1. lithium tetrafluoroborate in I41/a: DFT-r2SCAN static dielectric constant 3.9
2. Sn2SeBr2 in R-3m: r2SCAN+rVV10 static dielectric constant 203.9
3. La2PbS4 in P-4: r2SCAN+rVV10 static dielectric constant 45.4
4. Pb2Li2Te3 in R-3m: DFT-r2SCAN static dielectric constant 109.0